Simulation summary

low-density amorphous InGaZnO$_4$ (5.24 g/cm³), In atom (neighbours O at 2.13, 2.18, 2.18, 2.23, 2.25 and 2.31 Å; nearest metal Zn at 3.17 Å; 3.55 Å from the defect) at interstitial H (charge 0; as H on metal; nearest metals Zn at 1.8 Å, In at 2.4 Å, Zn at 2.6 Å, In at 2.7 Å and Zn at 2.8 Å); LAK on r2SCAN geometries (remark: a learned potential made the glass; the structure isn't a minimum in HSE06; this form is never the stable one in HSE06); net s spin on the atom (in its PAW sphere) -0.002 electrons; net p spin on the atom (in its PAW sphere) -0.002 electrons; net d spin on the atom (in its PAW sphere) 0.000 electrons
amorphous oxide with a metal composition of In:Ga:Zn = 1:2:1, Ga atom (neighbours O at 1.87, 1.87, 1.88 and 1.93 Å; nearest metal Ga at 3.05 Å; 4.06 Å from the defect) at an O vacancy (charge +1; the missing O was bonded to 1 In and 2 Ga; nearest metals Ga at 1.7 Å, In at 2.0 Å, Ga at 2.4 Å, Zn at 2.7 Å and Ga at 3.6 Å); r2SCAN meta-GGA (remark: a learned potential made the glass; this form is never the stable one in HSE06); net s spin on the atom (in its PAW sphere) 0.003 electrons; net p spin on the atom (in its PAW sphere) 0.003 electrons; net d spin on the atom (in its PAW sphere) 0.001 electrons
amorphous In-Ga oxide (In:Ga = 1:5), Ga atom (neighbours O at 1.85, 1.89, 1.92, 1.97 and 2.11 Å; nearest metal Ga at 2.91 Å; 4.99 Å from the defect) at an O vacancy (charge +1; the missing O was bonded to 1 In and 3 Ga; nearest metals Ga at 1.9 Å, Ga at 2.2 Å, Ga at 2.3 Å, In at 2.5 Å and Ga at 3.4 Å); r2SCAN meta-GGA (remark: a learned potential made the glass; this form is never the stable one in HSE06); net s spin on the atom (in its PAW sphere) 0.006 electrons; net p spin on the atom (in its PAW sphere) 0.004 electrons; net d spin on the atom (in its PAW sphere) 0.001 electrons
In-Ga-O in the amorphous phase (In:Ga at. ratio 3:1), In atom (neighbours O at 2.11, 2.13, 2.24, 2.43, 2.63 and 2.63 Å; nearest metal Ga at 2.96 Å; 1.92 Å from the defect) with the most spin in its sphere at an O vacancy (charge +1; the missing O was bonded to 3 In and 1 Ga; nearest metals Ga at 1.7 Å, In at 1.9 Å, In at 2.4 Å, In at 3.2 Å and Ga at 3.4 Å); LAK on r2SCAN geometries (remark: a learned potential made the glass; it may ionize in a larger cell; this form is never the stable one in HSE06); net s spin on the atom (in its PAW sphere) 0.097 electrons; net p spin on the atom (in its PAW sphere) 0.065 electrons; net d spin on the atom (in its PAW sphere) 0.003 electrons
Ga-Zn-O in the amorphous phase (Ga:Zn at. ratio 5:1), Ga atom (neighbours O at 1.84, 1.85, 1.88 and 1.88 Å; nearest metal Ga at 2.97 Å; 4.73 Å from the defect) at an O vacancy (charge +1; the missing O was bonded to 2 Ga and 1 Zn; nearest metals Ga at 1.9 Å, Ga at 2.0 Å, Zn at 2.5 Å, Ga at 3.0 Å and Ga at 3.2 Å); HSE06 on r2SCAN geometries (remark: a learned potential made the glass; this form is never the stable one in HSE06); net s spin on the atom (in its PAW sphere) 0.003 electrons; net p spin on the atom (in its PAW sphere) 0.004 electrons; net d spin on the atom (in its PAW sphere) 0.001 electrons
amorphous oxide with a metal composition of In:Ga:Zn = 3:1:1, Ga atom (neighbours O at 1.83, 1.84 and 1.88 Å; nearest metal Ga at 3.16 Å; 1.89 Å from the defect) with the most spin in its sphere at an O vacancy (charge +1; the missing O was bonded to 2 In, 1 Ga and 1 Zn; nearest metals Ga at 1.9 Å, In at 2.4 Å, In at 2.5 Å, Zn at 2.5 Å and In at 3.6 Å); LAK on r2SCAN geometries (remark: a learned potential made the glass; it may ionize in a larger cell; this form is never the stable one in HSE06); net s spin on the atom (in its PAW sphere) 0.082 electrons; net p spin on the atom (in its PAW sphere) 0.075 electrons; net d spin on the atom (in its PAW sphere) 0.007 electrons
amorphous oxide with a metal composition of In:Ga:Zn = 3:2:1, O atom (neighbours In at 2.05 Å (which has 5 O), In at 2.15 Å (5 O), In at 2.16 Å (6 O); 3.01 Å from the defect) at an O vacancy (charge +1; the missing O was bonded to 2 In and 1 Ga; nearest metals In at 1.8 Å, In at 2.1 Å, Ga at 2.3 Å, In at 3.0 Å and Ga at 3.4 Å); r2SCAN meta-GGA (remark: a learned potential made the glass; it may ionize in a larger cell; this form is never the stable one in HSE06); net s spin on the atom (in its PAW sphere) 0.006 electrons; net p spin on the atom (in its PAW sphere) 0.029 electrons
Ga$_2$O$_3$ (amorphous), H atom (neighbours Ga at 1.69 Å (which has 4 O), Ga at 1.69 Å (3 O); nearest O at 2.52 and 2.60 Å) at an O vacancy holding one H (charge 0; as H on metal; the missing O was bonded to 3 Ga; nearest metals Ga at 1.7 Å, Ga at 2.0 Å, Ga at 2.2 Å, Ga at 3.0 Å and Ga at 3.4 Å); LAK on r2SCAN geometries (remark: a learned potential made the glass; this form is never the stable one in HSE06); net s spin on the atom (in its PAW sphere) 0.026 electrons